compound & space group & case & theory & remark & result \\
\hline
wurtzite AlN with Cr on 4.17% of the cation sites & - & stress-free, one quasi-random Al46Cr2N48 cell, single domain & HSE06 & not checked against measurements & elastic stiffness C11 375 GPa; elastic stiffness C12 165 GPa; elastic stiffness C13 116 GPa; elastic stiffness C33 356 GPa; elastic stiffness C44 119 GPa \\
V_O in a TaN(001)-electrode stack of amorphous Al2O3 & - & in amorphous Al2O3, 5.2 Å from the outermost electrode layer at interface 1, site with 3 Al nearest neighbours, areal density 8.0×10¹³ cm⁻² & HSE06 & one site in one model; unstable Bader basins & defect-induced gain in Bader electrons of the electrode 0.06 \\
p-OSG (SiCOH) with 2 CH3 per 3 Si (cell composition Si27C18O45H54) & - & one HCl molecule, lowest-energy interstitial site of one cell, centre 2.91 Å from the nearest pristine host atom, shortest contact with the host H···O 1.86 Å & PBE0-D3(BJ) on r²SCAN+rVV10 geometries & not checked against measurements; the glass is a bond-switching model & binding energy of the dissolved species in the host (free gas as zero, negative if bound) -0.46 eV \\
gaseous Mo(CO)4(SMe2) & - & name: tetracarbonyl(dimethyl sulfide)molybdenum & B2GP-PLYP-D3(BJ)//ωB97X-D3(BJ) & not checked against measurements & vertical ionization energy 7.74 eV; ionization energy (adiabatic) 7.50 eV; electron affinity at the fixed neutral geometry 1.10 eV; EA_ad 1.27 eV; vertical electron detachment energy of the anion 1.51 eV \\
O vacancy capturing one H in amorphous In-Ga-O (In:Ga = 3:1) & - & In–H–In bridge in charge state -1, bonds of 1.74 and 2.32 Å, min. H···O separation 2.40 Å & r²SCAN & a learned potential made the glass; this method's wavenumbers just missed their lab check & highest H vibrational frequency in the harmonic approximation 1743 cm⁻¹; H Bader charge -0.42 e \\
reaction Al(N(CH3)2)(C2H5)* → Al(C2H5)* + N(CH3)2* on Al/Sc-terminated Al3Sc(111) & - & - & harmonic transition-state theory on RPBE//rev-vdW-DF2 & the saddle has no imaginary mode on a rigid slab & log10(k_f/s⁻¹) at 200 °C 7.7; log10(k_f/s⁻¹) at 300 °C 8.8; log10(k_f/s⁻¹) at 400 °C 9.5; log10(k_rev/s⁻¹) at 300 °C, per site at unit coverages 11.0 \\
the gas-phase dissociation BH(NH2)2⁺ → B(NH2)2 + H⁺ & - & - & ωB97M-V//ωB97X-D3(BJ) & not checked against measurements & ΔE of dissociation at 0 K 8.73 eV \\
MeSH adsorbed on W(110), with half a layer of O in threefold hollows (2×1) & - & molecularly adsorbed at 0.88 per nm² & RPBE & not checked against measurements; at best metastable, as a reacted form is lower in r2SCAN+rVV10 & E_ad (negative values indicate attraction to the surface) -0.21 eV \\
Au(100) slab, initially bare, with Br surface coverage of 17.8 atoms per square nanometre & - & removal of one surface atom as AuBr2(g), A = 1.34 nm² per surface cell & r²SCAN+rVV10 & not checked against measurements; a rebuilt layer, which a real surface needn't reach; an upper bound & minimum removal energy over the sites sampled, any ligands coming from the surface 1.35 eV \\
V3Zn2N & P4132, #213 & r2SCAN lattice parameters and atomic positions & PBEsol + Boltzmann transport with a constant relaxation time & the same calculation in r2SCAN missed its lab check on Hall coefficients for a constant mean free path & ordinary R_H (295 K, B → 0) -13.6 ×10⁻¹⁰ m³/C \\
B1 magnesium oxide & - & diffusion of the Al_Mg-V_Mg complex, path: the lowest for long-range travel, charge -1 & r²SCAN & a rival form or path lies close; not checked against measurements & lowest principal value of the elastic dipole difference, saddle point minus orientation-averaged ground state (positive = expansive) 1.3 eV; intermediate principal component of the activation elastic dipole, saddle point minus orientation-averaged ground state (positive if it expands the crystal) 6.0 eV; max. principal value of the migration dipole tensor, transition state minus orientational average of the ground state (> 0 for expansion) 12.4 eV \\
YMg4Cu & Cmmm, #65 & r2SCAN-optimized geometry with lattice parameters c < a < b & r²SCAN + Boltzmann transport with a constant mean free path & this method missed its lab check; the bands' parts of the mean Hall coefficient nearly cancel, so unequal scattering could change even its sign; so anisotropic that a polycrystal's value can lie far from the mean & single-band carrier concentration at 295 K from the absolute value of the mean R_H 4.67 ×10²² cm⁻³; Hall mobility μ_H at 295 K per nanometer of mean free path 0.663 cm2/V·s \\
LiNbO3-type lithium tantalate & - & sodium incorporated on the tantalum sublattice (Na_Ta), μ_i = μ_i(pure element) for every species & HSE06 & a hybrid suits this metal reservoir poorly; not checked against measurements & defect formation enthalpy with the Fermi energy at midgap 9.06 eV; thermodynamically stable charge state at E_F = E_VBM + E_g/2 -4 e; formation energy E_f of the defect with charge -1 for a Fermi level at the top of the valence band 14.50 eV; formation energy E_f of the defect with charge -2 for a Fermi level at the top of the valence band 16.27 eV; formation energy E_f of the defect with charge -4 for a Fermi level at the top of the valence band 20.04 eV \\
gas-phase reaction MoF6 + cyclo[CH2SiH2CH2SiH2] → Mo(CH2SiH2CH2SiH2F)F5 & - & second reactant: a molecular model of a carbosilane ring of two Si; surface modeled: a low-k organosilicate & ωB97X-D3(BJ) & - & net atomic charge of Mo in the product from Hirshfeld population analysis 1.05 e; q_Hirshfeld(Si) at the reaction site in the product 0.42 e \\
SrNi12B6 & R-3m, #166 & r2SCAN lattice parameters and atomic positions & HSE06 & - & areal ballistic conductance for transport normal to the (0001) plane 0.483 ×10¹⁵ S/m²; areal ballistic conductance for transport normal to the (10-10) plane 0.491 ×10¹⁵ S/m²; areal ballistic conductance for transport normal to the (11-20) plane 0.483 ×10¹⁵ S/m²; areal ballistic conductance for transport normal to the (10-11) plane 0.476 ×10¹⁵ S/m² \\
GaN (wurtzite), Ca content 16.7% and Ge content 16.7% of cation sites & - & relaxed lattice parameters and positions (zero stress), one Ga32Ca8Ge8N48 SQS, no configurational averaging & r²SCAN+rVV10 & this method missed its lab check & high-frequency dielectric constant perpendicular to the c axis 5.63; ε_∞,∥ 5.73 \\
SiMe3(OH) adsorbed on Si(111), with one H on each top Si atom & - & molecularly adsorbed at 0.87 per nm² & r²SCAN+rVV10 & not checked against measurements & E_ad (negative values indicate attraction to the surface) -0.27 eV \\
aqueous reaction CH3C(O)OOH + H16Si10 (SMILES [SiH2]1[SiH]2[SiH2][SiH]3[SiH2][SiH]1[SiH2][SiH]([SiH2]2)[SiH2]3) → CH3COOH + H16OSi10 (SMILES O1[SiH2][SiH]2[SiH2][SiH]3[SiH2][SiH]1[SiH2][SiH]([SiH2]2)[SiH2]3) & - & undissociated species, c = 1 mol/L, pure H2O as implicit solvent only & DLPNO-CCSD(T)/CBS//B3LYP-D4 plus ωB97M-V/SMD solvation & checked against only a few measurements & Gibbs free energy of reaction at 25 °C -468.9 kJ/mol \\
dissociation of adsorbed CF2O into adsorbed CF2 and O on Co(0001) & - & - & optB88-vdW//rev-vdW-DF2 & not checked against measurements & ΔE of reaction with adsorbates at infinite separation -0.31 eV \\
gaseous FeI(CO)4 & - & name: tetracarbonyliodoiron & B2GP-PLYP-D3(BJ)//ωB97X-D3(BJ) & not checked against measurements; the double hybrid and the other functionals disagree; probably a little low, as the bonds to iodine come out too short & electron affinity at the fixed neutral geometry 3.49 eV; vertical electron detachment energy of the anion 4.59 eV \\
insertion channel of the gas-phase SiF2 + MoO2I2 reaction leading to MoO2(SiF2I)I & - & - & r²SCAN-D4 on a saddle from the learned potential OrbMol-v2 & not checked against measurements; DFT didn't confirm this saddle & zero-point-exclusive TS energy relative to the reactants at infinite separation (S = 0 path, elementary step 1 of 2) -19.9 kJ/mol; zero-point-exclusive TS energy relative to the reactants at infinite separation (S = 0 path, elementary step 2 of 2) -81.5 kJ/mol \\
single gas-phase pair of neutral Al and S atoms & - & different orbitals for different spins, lowest state found & scalar-relativistic CCSD(T) & unlike r2SCAN's & difference between the numbers of majority- and minority-spin electrons at 0.3 Å 3 \\
gaseous GeH2(thf) & - & name: dihydrido(tetrahydrofuran)germanium & ωB97X-D3(BJ) & - & net atomic charge of germanium in the Hirshfeld scheme 0.00 e; lowest partial atomic charge (Hirshfeld) on a lone hydrogen attached to the central germanium -0.13 e; highest Hirshfeld charge on a terminal H atom bonded to the central Ge -0.12 e; Hirshfeld charge on the tetrahydrofuran ligand 0.25 e \\
an isolated pair of neutral Mg and Cl atoms & - & lowest electronic state found & scalar-relativistic r²SCAN & - & HOMO energy at 1.5 Å -4.20 eV; HOMO energy at 1.6 Å -4.32 eV; HOMO energy at 1.8 Å -4.57 eV; HOMO energy at 2 Å -4.84 eV \\
zinc-blende aluminum arsenide & F-43m, #216 & iridium incorporated on the aluminum sublattice (Ir_Al) & HSE06 & - & spectral width of the emission at T = 300 K (e⁻ capture, initial q = +1) 0.29 eV \\
tetragonal (P42/nmc) Hf0.5Zr0.5O2 with Pb on 9.38% of the cation sites and compensating vacancies on 4.69% of the O sites & - & stress-free, one quasi-random Zr15Hf14Pb3O61 cell & PBEsol & the same calculation in r2SCAN+rVV10 missed its lab check; the tetragonal cell is distorted, and is tetragonal only on average & relative energy with respect to the ferroelectric Pca2_1 phase -20.4 meV per formula unit \\
γ-TiCu & P4/nmm & (111) top surface, current along [1-10], single crystal with fully diffuse surfaces & r²SCAN + a Boltzmann size-effect model & not checked against measurements; its bulk resistivity comes from a calculation that missed its lab check & resistivity at 295 K for a film thickness of 5 nm 24.0 μΩ-cm; resistivity at 295 K for a film thickness of 10 nm 20.2 μΩ-cm; resistivity at 295 K for a film thickness of 20 nm 18.1 μΩ-cm \\
F interstitial in amorphous In-Ga-Zn-O (In:Ga:Zn = 3:2:1) & - & fluoride site in the -1 state, F–cation distances 2.05 Å (In) and 2.12 Å (Zn), E_F at the CB edge, ref. ½F2 & DD-PBE0 & a learned potential made the glass; not checked against measurements; one site in one model & formation energy at charge -1 -3.03 eV \\
Pd5GaP & P4/mmm, #123 & r2SCAN lattice parameters and atomic positions & LAK & the lattice has imaginary phonons at 295 K in one or more functionals & areal ballistic conductance for transport normal to the (001) plane 0.246 ×10¹⁵ S/m²; areal ballistic conductance for transport normal to the (100) plane 0.192 ×10¹⁵ S/m²; areal ballistic conductance for transport normal to the (110) plane 0.200 ×10¹⁵ S/m²; areal ballistic conductance for transport normal to the (101) plane 0.203 ×10¹⁵ S/m²; areal ballistic conductance for transport normal to the (111) plane 0.199 ×10¹⁵ S/m² \\
amorphous In-Ga-Zn oxide (In:Ga:Zn = 3:1:2) & - & Zn atom (neighbours O at 1.87, 1.97 and 1.99 Å; H at 1.91 Å; nearest metal In at 3.02 Å; 1.91 Å from the defect) at an O vacancy holding one H (charge +1; as H on metal; the missing O was bonded to 3 In and 1 Zn; nearest metals Zn at 2.0 Å, In at 2.2 Å, In at 2.5 Å, In at 2.5 Å and In at 3.6 Å) & HSE06 ΔSCF on r²SCAN geometries & not checked against measurements; a learned potential made the glass; without the cell's charged background, about 0.2 eV higher per unit of positive charge & E_B(Zn 2p) − ⟨E_B(Zn 2p, defect-free film)⟩ 0.52 eV \\
the gas-phase dissociation TiMe4 → TiMe3 + CH3 & - & - & r²SCAN-D4//ωB97X-D3(BJ) & not checked against measurements & bond dissociation energy D_0 2.68 eV \\
reaction NH3* + O* → NH2* + OH* on the Al/Ni-terminated NiAl(110) surface & - & - & r²SCAN+rVV10//rev-vdW-DF2 & not checked against measurements & ΔE of reaction with adsorbates at infinite separation 0.55 eV \\